DFT results

Ca2AgCd (P4/mmm)
functional: DFT-LDA
enthalpy of formation: -0.33 eV/atom